Simulation summary

Crystal	Space group	System	Method	Result	lab value
MnCdCu<sub>3</sub>SbO<sub>6</sub>	C2	start: HSE06	G₀W₀@HSE06	E<sub>g</sub> (G0W0/HSE06) 2.38 eV; minimum spin-conserving direct band gap (HSE06+G0W0) 2.39 eV; exchange splitting of the conduction band minimum from G0W0 on top of HSE06 0.00 eV; valence band edge spin splitting (HSE06+G0W0) 0.00 eV	-
In<sub>5</sub>Cu<sub>3</sub>La<sub>4</sub> (11-21) surface	P-6m2	-	DFT (PBEsol)	surface formation energy 0.92 J/m2	-
Pd<sub>3</sub>Ge<sub>2</sub>O<sub>5</sub>	Cmmm	-	DFT (r2SCAN)	D<sub>calc</sub> 7.30 g/cc; energy above the convex hull of competing phases 249 meV atom⁻¹; atomization energy per atom 4.39 eV/atom; N(E<sub>F</sub>) 0.22 per eV per atom	-
Li7CdMn6S7Br7	R3	-	r2SCAN+U+rVV10	elastic shear modulus 12 GPa; Young's modulus (Y) 32 GPa	-
beryllium silicon nitride	Pmc2<sub>1</sub>	-	an optimally tuned hybrid (PBE-based)	computed band gap indirectness (E<sub>dir</sub> − E<sub>g</sub>) from the optimally tuned hybrid 0.61 eV; short-range HFX fraction α<sub>SR</sub> (tuned) 29.6 %; quadratic spread of the Wannier function used to tune the functional 1.22 Å²	-
OsCuCa<sub>3</sub>O<sub>6</sub>	R-3c	-	the RPA on the spins' coupling (on r2SCAN+U's orbitals)	RPA ferromagnetic stabilization energy -11 meV per magnetic atom	-
SrIn2GeO6	P-1	-	DFT (r2SCAN)	D<sub>calc</sub> 5.81 g/cc; energy above the convex hull of competing phases 59 meV atom⁻¹; atomization energy per atom 4.90 eV/atom	-
Ge<sub>2</sub>RuO<sub>6</sub>	Pbcn	-	DFT (r2SCAN)	E<sub>f</sub> -1.53 eV/atom	-
Zr3BN5	Pnma	-	DFT (r2SCAN)	E<sub>f</sub> -1.66 eV/atom	-
SnZrGe<sub>2</sub>	C2/m	-	DFT (r2SCAN)	volume 21.0 Å³ per atom	-
SnSr<sub>2</sub>	Pnma	temperature: 300, carriers: electrons, doping: 19	DFT (r2SCAN)	effective polar-optical-phonon (POP) energy 15 meV; longitudinal elastic constant supplied to AMSET 48 GPa	-
Fe14(BF4)3F39	R3	-	r2SCAN+U	bulk modulus 28 GPa	-
cupric oxide	P4<sub>2</sub>/mmc	-	r2SCAN+U+rVV10	computed minimum direct band gap 1.35 eV	-
PtCs<sub>2</sub>I<sub>4</sub>Cl<sub>2</sub>	C2/m	-	DFT (r2SCAN)	D<sub>calc</sub> 4.83 g/cc; energy above the convex hull of competing phases 51 meV atom⁻¹; atomization energy per atom 2.74 eV/atom	-
aluminum phosphate	P-1	-	DFT (r2SCAN)	bulk modulus 51 GPa	AlPO4 (α-quartz type, P3121): bulk modulus = 29.3 GPa (298 K, adiabatic, Hill average from single-crystal constants, ultrasonic pulse)
LaVMnB6	Imm2	-	DFT (r2SCAN)	maximum on-site magnetic moment 2.34 μ_B; magnetisation μ<sub>0M</sub> 0.35 T; magnitude of the spin polarisation P at the Fermi energy 5 %; ferromagnetic stabilization energy relative to the lowest competing magnetic order 37 meV per magnetic atom	-
IrY<sub>2</sub>O<sub>5</sub>	C2/c	-	DFT (r2SCAN)	E<sub>f</sub> -2.71 eV/atom	-
BiSbS<sub>3</sub>	R3m	-	r2SCAN+rVV10	vacuum level difference across the freestanding monolayer 0.11 eV	-
ZnCu<sub>2</sub>O<sub>2</sub>	P2<sub>1</sub>	-	DFT (r2SCAN)	E<sub>f</sub> -0.90 eV/atom	-
NaBiCu2F8	I422	-	r2SCAN+U	E<sub>f</sub> -2.34 eV/atom	-
Sc3AsO6	R-3	-	r2SCAN+rVV10	volume 13.1 Å³ per atom	-
VMnO<sub>3</sub>	Pnma	-	r2SCAN+U	bulk modulus 107 GPa	-
Ba2ThGeO6(100) surface	Fm-3m	-	DFT (r2SCAN)	surface formation energy 0.97 J/m2	-
ThZr2Se3S3	P31m	-	hybrid DFT (HSE06)	computed VBM–CBM gap 1.99 eV	-